DFT results

Compound & Space group & Functional & Remark & Result \\
\hline
monoclinic Hf$_2$AuGa$_3$ & Cm, no. 8 & r²SCAN & - & colour CIELAB (L*) 76; colour CIELAB (a*) -1; colour CIELAB (b*) 0.00; colour CIELAB (C*) 1 \\
Hf2FeCo & P4/mmm & r²SCAN & - & states at the Fermi level per eV per atom of its element (Hf 5d) 0.33; states at the Fermi level per eV per atom of its element (Fe 3d) 0.41; states at the Fermi level per eV per atom of its element (Co 3d) 0.19 \\
OsGe2 & C2/m & r²SCAN & - & bulk modulus 181 GPa \\
tetragonal Pt$_8$Sn & I4/mmm, no. 139 & r²SCAN & - & mean Bader basin volume (Pt) 16.1 Å³; mean Bader basin volume (Sn) 12.8 Å³ \\
orthorhombic Ca$_5$Sn$_2$ & Cccm, no. 66 & r²SCAN & - & formation energy -0.61 eV/atom \\
SrCa3Mn3TiO12 & Amm2 & r2SCAN+U & - & distance to the next valence band of its spin 0.00 eV \\
C13H28N2O13 & P1 & r2SCAN+rVV10 & - & formation energy -0.59 eV/atom \\
monoclinic K$_3$NaW$_2$O$_8$ & C2/c, no. 15 & r²SCAN & - & mean Bader basin volume (K) 19.5 Å³; mean Bader basin volume (Na) 8.4 Å³; mean Bader basin volume (W) 11.6 Å³; mean Bader basin volume (O) 18.6 Å³ \\
Na3Ni3IO8 & R-3m & r2SCAN+U shifted to the HSE06 gap & - & refractive index at 589 nm (across c) 1.91; refractive index at 589 nm (along c) 1.79 \\
CeNiBiH2 & P63/mmc & r²SCAN & - & sizes of spin moments (with spin-orbit coupling, Ce) 0.97 μB \\
monoclinic Cs$_4$AuI$_2$Cl & P2/m, no. 10 & HSE & - & theoretical band gap 3.94 eV \\
LaNbSi & P4/nmm & r²SCAN & metallic, and in good metals electrons carry most of the heat & bulk over shear modulus 2.00; longitudinal sound speed 4.35 km/s; transverse sound speed 2.38 km/s; mean sound speed 2.66 km/s; Debye temperature 277 K; minimum lattice thermal conductivity 0.62 W/(m K) \\
rhombohedral NpHO & R$\bar{3}$m, no. 166 & r²SCAN & - & mean Bader basin volume (Np) 19.6 Å³; mean Bader basin volume (O) 13.4 Å³; mean Bader basin volume (H) 9.0 Å³ \\
W3IrB3 & Cmcm & r²SCAN & - & unscreened plasma energy of free electrons 4.02 eV; least unscreened plasma energy over polarisations 3.63 eV; plasmonic quality −ε1/ε2 at 633 nm 0.03; sunlight absorbed by an opaque piece 37 %; daylight through a 10 nm film 16 %; width of hyperbolic range 0.00 eV \\
hexagonal LaNi$_3$Si$_2$ & P6$_3$/mmc, no. 194 & r²SCAN & - & unscreened plasma energy of free electrons 4.68 eV; least unscreened plasma energy over polarisations 3.57 eV; lowest plasmon 15.50 eV; sunlight absorbed by an opaque piece 42 %; daylight through a 10 nm film 32 %; width of hyperbolic range 0.00 eV \\
tetragonal CrPdPt$_6$ & P4/mmm, no. 123 & r²SCAN & - & net magnetic moment 0.00 μB/atom \\